Calculated properties

* Bi3In6Te2Se (space group C2/m): GAM cell volume per atom 34.3 Å3/atom
* HfTe2S (space group P21/m): mBEEF calculated bandgap 0.00 eV
* SiSbH (space group P3m1): r²SCAN+rVV10 cell volume per atom 23.3 Å3/atom
* KFrBr2 (space group R-3m): LDA+SOC formation energy -1.94 eV per atom
* Pt5V (space group Cmmm): MS-B86bl total magnetic moment per atom 0.19 μB/atom
* Sc2ZnO (space group R3m): LDA electronic density of states near the Fermi level (within about 0.2 eV) 0.786 states/eV per atom, avg. Fermi velocity v_F 2.292 10⁵ m/s
* In2ZnMgF6 (space group Fm-3m): DD-PBE0 calculated smallest direct gap 4.443 eV
* Li2Cu2SeTe (space group P-6m2): PET-MAD-S 1.6 (machine-learned potential) bulk modulus B_0 45 GPa